{"formula": "[Ce(C3H2O4)(H2O)8]⁺(aq) + C3H2O4²⁻(aq) ⇌ [Ce(C3H2O4)2(H2O)4]⁻(aq) + 4 H2O", "case": "ligand, in any protonation state: malonate", "xc": "PBE0-D3(BJ)/SMD//B3LYP-D4 with no outer waters", "remark": "the same calculation in ωB97M-V/SMD missed its lab check; the method's mean absolute error on like measurements is 10.0 log units", "log₁₀ K_bind (25 °C)": 12.9}
{"formula": "conversion of aqueous [Pb(CH2N5)(H2O)4]⁺ and CH2N5⁻ into dissolved [Pb(CH2N5)2(H2O)3] plus H2O", "case": "ligand, in any protonation state: 5-aminotetrazolate", "xc": "r2SCAN-D4/SMD//B3LYP-D4 with no outer waters", "remark": "the same calculation in ωB97M-V/SMD missed its lab check; the method's mean absolute error on like measurements is 10.1 log units", "log₁₀ K_bind (25 °C)": 1.4}
{"formula": "aqueous-phase ligand substitution [Au(C2H5NO2)(OH)(H2O)2]²⁺ + C2H4NO2⁻ → [Au(C2H4NO2)2]⁺ + 3 H2O", "case": "ligand, in any protonation state: glycinate", "xc": "r2SCAN-D4/SMD//B3LYP-D4 with 12 explicit outer waters", "remark": "the same calculation in ωB97M-V/SMD missed its lab check; the method's mean absolute error on like measurements is 2.9 log units; a structure keeps a stray imaginary mode", "log₁₀ K_bind (25 °C)": 14.9}
{"formula": "solution-phase equilibrium C4H4O6²⁻ + [Ba(H2O)9]²⁺ ⇌ [Ba(C4H4O6)(H2O)6]⁰ + 3 H2O (solvent: water)", "case": "ligand, in any protonation state: L-tartrate", "xc": "LC-ωPBE-D3(BJ)/SMD//B3LYP-D4 with no outer waters", "remark": "the same calculation in ωB97M-V/SMD missed its lab check; the method's mean absolute error on like measurements is 10.4 log units", "log₁₀ K_bind (25 °C)": 5.2}
{"formula": "conversion of aqueous [Pb(H3SiO4)(H2O)3]⁺ and H3SiO4⁻ into dissolved [Pb(H3SiO4)2(H2O)2] plus H2O", "case": "ligand, in any protonation state: silicate", "xc": "r2SCAN-D4/SMD//B3LYP-D4 with no outer waters", "remark": "the same calculation in ωB97M-V/SMD missed its lab check; the method's mean absolute error on like measurements is 10.1 log units", "log₁₀ K_bind (25 °C)": 9.7}
{"formula": "Ga(C2H4NO2)2(H2O)2+ + C2H4NO2- = Ga(C2H4NO2)3 + 2 H2O (in aqueous solution)", "case": "ligand, in any protonation state: glycinate", "xc": "r2SCAN-D4/SMD//B3LYP-D4 with no outer waters", "remark": "the same calculation in ωB97M-V/SMD missed its lab check; the method's mean absolute error on like measurements is 10.1 log units", "log₁₀ K_bind (25 °C)": 16.8}
{"formula": "aqueous complexation reaction [CoBr(H2O)5]⁺ + Br⁻ = [CoBr2(H2O)4]⁰ + H2O", "xc": "PBE0-D3(BJ)/SMD//B3LYP-D4 with 12 explicit outer waters", "remark": "the same calculation in ωB97M-V/SMD missed its lab check; the method's mean absolute error on like measurements is 3.3 log units", "log₁₀ K_bind (25 °C)": -2.2}
{"formula": "[Bi(NH3)3(H2O)5]³⁺(aq) + NH3(aq) ⇌ [Bi(NH3)4(H2O)4]³⁺(aq) + H2O", "xc": "PBE0-D3(BJ)/SMD//B3LYP-D4 with 12 explicit outer waters", "remark": "the same calculation in ωB97M-V/SMD missed its lab check; the method's mean absolute error on like measurements is 3.3 log units", "log₁₀ K_bind (25 °C)": 5.7}